DFT results

r2SCAN+rVV10 gives an unsupported (100) nanosheet comprising 6 cationic layers of orthorhombic Pbcn-HfO₂ (Miller indices referred to a 4.9 × 5.7 × 5.2 Å cell, 1 HF adsorbed per 30 Å² surface cell on each side) (remark: not checked against measurements) a mean effective coordination number CN_eff for cation plane 1 from the top surface and its counterpart from the bottom surface of 5.2, a mean effective coordination number CN_eff for cation plane 2 from the top surface and its counterpart from the bottom surface of 5.9 and a mean effective coordination number CN_eff for cation plane 3 from the top surface and its counterpart from the bottom surface of 5.9.
r2SCAN+rVV10 gives an unsupported 5-cation-layer Hf₀.₅Zr₀.₅O₂ (101) slab cleaved from the tetragonal P42/nmc phase (indexed with a = 3.6 Å, b = 3.6 Å, c = 5.2 Å, alternating Hf/Zr layers, coverage of 1 H₂O per 45 Å² surface cell on each side) (remark: not checked against measurements; sensitive to the arrangement of H) a layer-resolved ECoN, cation layer 1 from the higher-E_vac surface of 5.9, a layer-resolved ECoN, cation layer 2 from the higher-E_vac surface of 6.7, a layer-resolved ECoN, cation layer 3 from the higher-E_vac surface of 6.8, a layer-resolved ECoN, cation layer 4 from the higher-E_vac surface of 6.7 and a layer-resolved ECoN, cation layer 5 from the higher-E_vac surface of 5.9.
r2SCAN+rVV10 gives a free-standing (11-20) film of 14 cation layers cut from wurtzite (P63mc) ZnO (bare) (remark: not checked against measurements) a mean effective coordination number CN_eff for cation plane 1 from the top surface and its counterpart from the bottom surface of 3.0, a mean effective coordination number CN_eff for cation plane 2 from the top surface and its counterpart from the bottom surface of 4.0, a mean effective coordination number CN_eff for cation plane 3 from the top surface and its counterpart from the bottom surface of 4.0, a mean effective coordination number CN_eff for cation plane 4 from the top surface and its counterpart from the bottom surface of 4.0, a mean effective coordination number CN_eff for cation plane 5 from the top surface and its counterpart from the bottom surface of 4.0 and a mean effective coordination number CN_eff for cation plane 6 from the top surface and its counterpart from the bottom surface of 4.0.
r2SCAN+rVV10 predicts that a free-standing (1̄11) slab of monoclinic (P21/c) ZrO₂ with 5 cation layers (O → 2 F substitution, 2 per 44 Å² on each side) (remark: not checked against measurements) has a layer-resolved ECoN, cation layer 1 from the higher-E_vac surface of 6.1, a layer-resolved ECoN, cation layer 2 from the higher-E_vac surface of 6.6, a layer-resolved ECoN, cation layer 3 from the higher-E_vac surface of 6.7, a layer-resolved ECoN, cation layer 4 from the higher-E_vac surface of 6.7 and a layer-resolved ECoN, cation layer 5 from the higher-E_vac surface of 6.6.